First-principles data

DFT-HSE06 predicts that Ca on Zr's site next to N on O's site in monoclinic ZrO2 (P21/c) (remark: the host may rearrange around Ca_Zr–N_O(0); the host may rearrange around Ca_Zr(0)) has an association energy for neutral defects (energy released on pairing) of 2.67 eV.

PBE0 predicts that a pair made of a N-for-O substitution and a F-for-O substitution (N(O)–F(O)) in low quartz (O2Si) has an association energy for (F(O)–N(O))′′ formed from F(O)′ + N(O)′ (energy released on pairing) of -0.65 eV.

PBE0 gives Ca on La's site next to a vacancy of O in rhombohedral LaAlO3 (R-3c) (remark: a level of Ca_La–v_O may be missing) an association energy for (Ca(La)–V(O))^•• formed from Ca(La)^× + V(O)^•• (energy released on pairing) of 0.20 eV, an association energy for (Ca(La)–V(O))^• formed from Ca(La)′ + V(O)^•• (energy released on pairing) of 0.43 eV, an association energy for (Ca(La)–V(O))^× formed from Ca(La)′ + V(O)^• (energy released on pairing) of 0.15 eV and an association energy for (Ca(La)–V(O))′ formed from Ca(La)′ + V(O)^× (energy released on pairing) of -0.08 eV.

DFT-HSE06 gives a pair made of a substitutional As dopant and a substitutional As dopant (As(C)–As(C)) in C (No. 227) (remark: As_C–As_C(0) is lower with its parts further apart) an association energy for (As(C)–As(C))^× formed from As(C)^× + As(C)^× (energy released on pairing) of -0.37 eV.

DFT-r2SCAN gives Ba on Hf's site next to C on O's site in monoclinic HfO2 (P21/c) (remark: the host may rearrange around Ba_Hf–C_O(+6); Ba_Hf–C_O(+6) may not be converged; the host may rearrange around Ba_Hf(0); the host may rearrange around C_O(+6); C_O(+6) may not be converged) an association energy for (Ba(Hf)–C(O))^•••••• formed from Ba(Hf)^× + C(O)^•••••• (energy released on pairing) of 1.90 eV.

DFT-r2SCAN gives a pair made of an Y-for-Ge substitution and an Y-for-Ge substitution (Y(Ge)–Y(Ge)) in α-quartz GeO2 (No. 152) (remark: Y_Ge can rearrange into a lower defect) an association energy for (Y(Ge)–Y(Ge))^× formed from Y(Ge)^× + Y(Ge)^× (energy released on pairing) of 2.43 eV.

DFT-HSE06 gives Al on Ge's site next to Ga on Ge's site in diamond-cubic Ge (Fd-3m) an association energy for (Al(Ge)–Ga(Ge))^× formed from Al(Ge)′ + Ga(Ge)′ + 2 h⁺ (energy released on pairing) of -0.35 eV and an association energy for (Al(Ge)–Ga(Ge))′ formed from Al(Ge)′ + Ga(Ge)′ + h⁺ (energy released on pairing) of -0.39 eV.

DFT-HSE06 predicts that a pair made of a substitutional Pt dopant and a substitutional Bi dopant (Pt(Si)–Bi(Si)) in Si has an association energy for (Bi(Si)–Pt(Si))′ formed from Bi(Si)^× + Pt(Si)′ (energy released on pairing) of 0.70 eV.